Simulation summary

When Ni2PtSn4 (space group R-3m) is calculated with DFT-r2SCAN, the d_NN(Ni–Sn) is 2.58 Å and the d_NN(Ni–Pt) is 2.64 Å.
When trigonal Li3SmBi2 (space group P-3m1, #164) is calculated with DFT-r2SCAN, the λ at the reflectance dip is 520 nm and the minimum reflectance of the dip is 39 %.